DFT results

Crystal  Functional  Remark  Adatom-surface atom exchange rate per path at 25 °C [s⁻¹]  Adatom-surface atom exchange rate per path at 100 °C [s⁻¹]  Adatom-surface atom exchange rate per path at 250 °C [s⁻¹]  Adatom-surface atom exchange rate per path at 400 °C [s⁻¹]
isolated Mo adatom on Ta(110) whose top layer contains Ga at a fraction of 1/4  transition-state theory on PBEsol with r2SCAN+rVV10's prefactor  not checked against measurements; the added element's arrangement is assumed; the prefactor is assumed, and may be tenfold off  4.2e-06  0.018  260  51000